Calculated properties

[r2SCAN with HSE06 band edges] YWN3 (C2/c), Tm on Y's site, site 4e at 0 0.09 0.25, in the growth that favours it most: formation energy with Fermi level at valence band top (charge +2) = 0.46 eV, formation energy with Fermi level at valence band top (charge +1) = 0.10 eV, formation energy with Fermi level at valence band top (charge 0) = 0.10 eV
[r2SCAN] monoclinic copper niobate(010) slab, outermost layer half a layer of Cu, subsurface O, O, Nb, O, O, Nb, O, O, Cu and O: outer atoms move out from slab middle (Cu) = -0.74 Å
[r2SCAN] ordered Mg0.5Hg0.25Zn0.25S(110) slab (I-42m), outermost layer S, subsurface 2 Mg, from the bulk band edges: ionization potential = 6.18 eV
[HSE06] Ca6SnO8 (Fm-3m), N on O's site, site 24e at 0.22 0 0: transition level above valence band (0/-1) = 2.56 eV, transition level below conduction band (0/-1) = 2.34 eV
[r2SCAN with HSE06 band edges] K2HfH6 (P-62m), Co_Hf defect (remark: further charges may be stable): zero phonon line (hole capture at charge 0) = 2.86 eV, relaxation energy (hole capture at charge 0) = 0.80 eV, emission peak if radiative (hole capture at charge 0) = 2.05 eV, emission width at 300 K (hole capture at charge 0) = 0.87 eV
[HSE06] YCuHfS4(011) slab (Imma), outermost layer half a layer of Y, subsurface Cu, from the bulk band edges: ionization potential = 4.08 eV
[r2SCAN] gallium(III) nitride, F_i–S_N center (remark: the host may rearrange around S_N–F_i(+2)): transition level above valence band (+2/0) = -0.15 eV
[r2SCAN] Nb2O2F3(001) slab (C2/c), outermost layer F, subsurface O, from the bulk band edges: ionization potential = 4.22 eV
[r2SCAN with HSE06 band edges] RbTmP4O12 (P21/c), interstitial O: emission width at 300 K (electron capture at charge -1) = 0.94 eV
[r2SCAN with HSE06 band edges] ordered Cd0.75Zn0.25O (Pmn2_1), Va_Cd defect, Wyckoff position 2a (0, 0.16, 0) (remark: further charges may be stable): zero phonon line (hole capture at charge +1) = 0.80 eV, relaxation energy (hole capture at charge +1) = 1.03 eV
[r2SCAN with HSE06 band edges] TmAcWO6 (P312), H_i defect: emission width at 300 K (hole capture at charge 0) = 0.70 eV
[r2SCAN with HSE06 band edges] Mg3SeS2 (Immm), S_i defect: unpaired electrons (charge +1) = 1, unpaired electrons (charge 0) = 0.00
[HSE06] Lu0.75Gd0.25TaO4 (P2/c), statistically disordered mixed crystal: computed band gap = 5.74 eV
[r2SCAN] fluoro-tremolite Ca2Mg5Si8O22F2(010) slab, outermost layer half a layer of O, subsurface Ca: surface energy = 1.17 J/m²
[HSE06] Sr2GaAlSe5 (Cmc21), Al vacancy (remark: further charges may be stable): transition level above valence band (+3/+1) = 0.07 eV, transition level below conduction band (+3/+1) = 2.20 eV, transition level above valence band (+1/-1) = 1.03 eV, transition level below conduction band (+1/-1) = 1.24 eV, transition level above valence band (-1/-2) = 1.17 eV, transition level below conduction band (-1/-2) = 1.10 eV
[r2SCAN with HSE06 band edges] γ-Si3N4 (Fd-3m), Ti on Si's site, site 8a at 0.12 0.12 0.12: emission width at 300 K (hole capture at charge -1) = 0.67 eV